r2SCAN+rVV10 gives the reaction O-Sn(iPr)(NMe2)2* + H2O → O-Sn(iPr)(NMe2)(OH)* + HNMe2 (co-reactant's ligand exchange; following O-H* + Sn(iPr)(NMe2)3 → O-Sn(iPr)(NMe2)2* + HNMe2; the grafted Sn is bonded to two O of the surface) on amorphous InGaZnO4 surface bearing 6.9 OH groups per nm² (lateral cell area of 1.16 nm²) (remark: one patch of a glass that a learned potential made) a Bader charge of the reacting Sn atom at the transition state of 2.14 e, a Bader charge of the reacting N atom at the transition state of -1.20 e, a Bader charge of the reacting O atom at the transition state of -1.23 e and a Bader charge of the reacting H atom at the transition state of 0.55 e.
r2SCAN+rVV10 predicts that the etch step (*N)2(*NH)SnF + HF(g) + H2O(g) → (*N)2SnF2···*NH2 + H2O(g) (HF adding across the Sn-N back bond (to *NH), with H2O as the proton's relay; Sn in place of the reacting Si atom) on (0001)-oriented β-Si3N4 covered by NH2 and NH species at respective areal densities of 6.0 and 6.0 per nm² (1.50 nm² slab model) (remark: charges from the smooth valence density) has a Bader charge of the reacting Sn atom at the transition state of 2.33 e, a Bader charge of the reacting N atom at the transition state of -1.70 e, a Bader charge of the reacting F atom at the transition state of -0.79 e and a Bader charge of the reacting O atom at the transition state of -1.32 e.
r2SCAN+rVV10 predicts that the ligand transfer O* + SO2Cl2 → O-SO2Cl* + Cl*, which hands Cl to a top Sn atom (originally bonded to 5 O) on uncovered (110) surface of SnO2 in the rutile structure (A = 1.29 nm² per surface cell) (remark: sensitive to the slab's thickness) has a Bader charge of the reacting Sn atom at the transition state of 2.53 e, a Bader charge of the reacting O atom at the transition state of -1.17 e, a Bader charge of the reacting S atom at the transition state of 2.91 e and a Bader charge of the reacting Cl atom at the transition state of -0.37 e.